| Formula | Space group | Case | Method | Remark | Result |
|---|---|---|---|---|---|
| TiF2 adsorbed on Al-terminated γ-TiAl(110) precovered with 17.5 Al per nm² | - | surface cell area 1.37 nm² | rev-vdW-DF2 | - | shortest Ti–Al bond length between adsorbate and surface 2.74 angstrom; shortest F–Al bond length between adsorbate and surface 1.84 angstrom; largest Ti-F bond length inside the adsorbate 2.00 angstrom |
| amorphous Ga-Zn oxide (Ga:Zn = 5:1) | - | O atom (bonded to 2 Ga and 1 Zn; 3.48 Å from the defect) at interstitial H (charge -1; as a hydroxyl; nearest metals Ga at 2.5 Å, Ga at 2.8 Å, Ga at 2.8 Å, Ga at 2.8 Å and Zn at 3.2 Å) | LAK on r2SCAN geometries | such values missed their lab check; a learned potential made the glass; metals trap two of the electrons | ¹⁷O quadrupole coupling constant (C_Q) 4.81 MHz |
| the reaction Ru(cyclo[CH2CHCHCHCHCH])(PhEt)* → Ru(PhEt)* + cyclo[CH2CHCHCHCHCH]* on Ru(0001) | - | PhEt: ethylbenzene | harmonic transition-state theory on RPBE//rev-vdW-DF2 | an adsorbate's ring lies on the surface, and has nearly left its metal; only an estimate, as no saddle converged | log10(k1/s⁻¹), forward step, T = 200 °C 11.4; log10(k1/s⁻¹), forward step, T = 300 °C 11.8; log10(k1/s⁻¹), forward step, T = 400 °C 12.1 |
| amorphous InGaZnO4 with 6.9 OH/nm² | - | gain peak (mostly the Si-H stretch of SiH3 bonded to O; the 2nd highest in wavenumber of 3 such) in the infrared difference spectrum (after less before, reacting groups only, field normal to the surface, 20 cm-1 line width) of the step O-H* + SiH3(NiPr2) → O-SiH3* + HNiPr2, cell area 1.2 nm² | r2SCAN+rVV10 | such values missed their lab check in r2SCAN+rVV10; one small patch, and a learned potential made the glass; the product may have lower forms | harmonic frequency 2166 cm-1 |
| α-Al2O3 | R-3c | Zn on Al's site next to interstitial H, charge +1, spin 1/2, about C1 symmetry, nucleus: Al with 6 O at 1.83 to 2.11 Å, 1.98 Å from the atom with the most spin | PBEsol on HSE06 geometries | the isotropic part lacks core polarization | a_iso(²⁷Al) -10.2 MHz; b(²⁷Al) = (A∥ − A_iso)/2 0.53 MHz |
| reaction Rh(acac)(cod)* → Rh(cyclo[CH2CH2CHCHCH2CHCHCH])(acac)* + H* on Rh(211) precovered with 5.6 Al per nm² | - | 1.78 nm² cell, acac: acetylacetonate, cod: 1,5-cyclooctadiene | harmonic transition-state theory on rev-vdW-DF2 | this method missed its lab check on clean surfaces' barriers; it may split as it lands; may be too fast, as any rise to the separated fragments isn't counted | log10(k1/s⁻¹), forward step, T = 200 °C 0.8; log10(k1/s⁻¹), forward step, T = 300 °C 2.8; log10(k1/s⁻¹), forward step, T = 400 °C 4.2 |
| TMS-functionalized α-cristobalite SiO2(101) with 2.4 O-TMS and 2.4 OH per nm² | - | C atom (in a molecule with no bond to the surface; bonded to N and 3 C; one of 2 alike) of intact adsorbed W(NtBu)2(NMe2)2, adsorbed at an areal density of 0.61/nm² | r2SCAN on r2SCAN+rVV10 geometries | one of several forms of this termination | ground-state Bader charge of C 0.50 e; final-state Bader charge of C, including the core-hole charge -0.63 e; extra electrons in the adsorbate's Bader volumes with the core hole relative to the ground state (overestimate of charge transfer) 0.04 |
| T-phase (P42/nmc) Hf0.5Zr0.5O2 (001) film with 6 layers of metal ions and vacuum on both sides | - | indexing cell 3.6 × 3.6 × 5.2 Å, alternate-plane Hf/Zr order, substitution per face: 1 NH for O per 26 Å² | one-shot HSE06 on r2SCAN+rVV10 orbitals and geometries | not checked against measurements; it may have no barrier to the lower form; only metastable | surface formation energy (mean of both faces, relative to the crystal and free NH3 and H2O at 0 K) 1.92 J m-2; formation energy relative to bulk monoclinic P21/c and gas-phase NH3 and H2O at 0 K 638.1 meV per cation |
| P21/c monoclinic phase of Hf0.5Zr0.5O2 with Ti dopants occupying 12.5% of cation sites | - | in-plane lattice fixed to the polar phase's (111) plane at +2% biaxial strain, most stable orientation of this phase, one Hf14Zr14Ti4O64 special quasirandom structure | r2SCAN | not checked against measurements | energy above the polar Pca2_1 film -14.4 meV per formula unit |
| cleavage of chlorine from surface-bound Al(CH3)2Cl2, with Al(CH3)2Cl and Cl both staying adsorbed, on Ni2Al3(10-11) terminated by aluminum | - | - | rev-vdW-DF2 | this method missed its lab check | forward barrier Ea,fwd, referenced to the adsorbed reactant 0.11 eV |
| reaction NH2OH + SiH3(GeH3) → SiH3(ONH2) + GeH4 in aqueous solution | - | undissociated solutes at 1 mol L⁻¹ in pure water, no explicit solvent molecules | ωB97M-V/SMD//B3LYP-D4 | checked against only a few measurements | free energy of reaction ΔGr (T = 25 °C) -58.5 kJ mol⁻¹; electronic energy change of the reaction -55.0 kJ mol⁻¹ |
| rutile titania | P42/mnm | Ti-site Mo, charge 0, spin 1, about C2h symmetry, nucleus: Mo with 6 O at 1.97 to 2.05 Å, part of the defect and with the most spin | r2SCAN on HSE06 geometries | transition-metal guests' couplings missed their lab check; the orbital term is left out, and may be large | isotropic hyperfine coupling constant a_iso of ⁹⁵Mo 70.9 MHz; molybdenum-95 axial hyperfine coupling b (A∥ = a + 2b) -13.4 MHz |
| zinc-blende GaAs | F-43m | O on As's site next to Zn on Ga's site, charge 0, C3v symmetry, local vibrational mode: the highest of 2, 2-fold degenerate | r2SCAN | - | fraction of the mode's kinetic energy localized on the defect's O atom 0.92; fraction of the mode's kinetic energy on a Ga atom 2.02 Å from the defect's O atom (largest fraction among 3 such atoms) 0.02; 2nd highest kinetic energy distribution (KED) fraction among the 3 gallium atoms 2.02 Å from the defect's oxygen 0.02; 3rd largest fractional contribution to the mode kinetic energy among the 3 Ga neighbors 2.02 Å away from the O of the defect 0.02 |
| bulk SnF4 | I4/mmm | etch reaction SnF4(s) + PEt3(g) → SnF4(PEt3)(g) | rev-vdW-DF2//r2SCAN+rVV10 | only r2SCAN+rVV10 has a lab check's verdict | overall reaction energy per removed atom -0.07 eV |
| TiO2-ended tetragonal SrTiO3(001) after HF adsorption at 7.4 per nm² on the bare surface | - | 1.21 nm² surface cell | r2SCAN+rVV10 | a rebuilt layer, which a real surface needn't reach; from a provisional projection | mean fluorine–strontium ICOHP for newly added fluorine bonded to 2 strontium and 2 titanium -0.58 eV; mean F-Sr bond order ICOBI for added F bonded to 2 Sr and 2 Ti 0.05; mean fluorine–titanium ICOHP for newly added fluorine bonded to 2 strontium and 2 titanium -2.21 eV; mean ICOBI bond order per F–Ti bond for added F bonded to 2 Sr and 2 Ti 0.23 |
| cubic diamond (carbon) | - | substitutional Au impurity, charge -1, spin 1, about C3v symmetry, nucleus: C with 4 C at 1.52 to 1.55 Å, 3.94 Å from the atom with the most spin, mean of 6 alike | HSE06 | - | isotropic HFCC for ¹³C 18.2 MHz; ¹³C anisotropic hyperfine parameter b (A∥ = a + 2b) 1.81 MHz; spin density integrated over the atom's Voronoi cell 0.030 electrons; atomic s spin population ρs (PAW sphere) 0.005 electrons; p-projected spin magnetization within the atom's PAW sphere 0.017 electrons |